DFT results

| compound | symmetry | theory | result | experiment |
|---|---|---|---|---|
| CaAg2Al2 | P4/nmm | r2SCAN | NN Ag–Al separation 2.55 Å; NN Ca–Ag separation 3.30 Å | - |
| Ba2Pd6GeSb | C2/m | r2SCAN | density of states at the Fermi energy including spin-orbit interaction 0.42 per eV per atom | - |
| skutterudite RhP3 | - | r2SCAN | shear modulus μ 109 GPa; elastic modulus 267 GPa; Poisson's ratio ν 0.23; ρ 5.03 g cm⁻³; bulk modulus −V(∂P/∂V) 162 GPa; universal elastic anisotropy (A_U) 0.00 | density 5.16 g/cm³ (CoAs3 type) |
| CaMg6Al | Amm2 | r2SCAN | mean atomic volume 23.8 Å³/atom | - |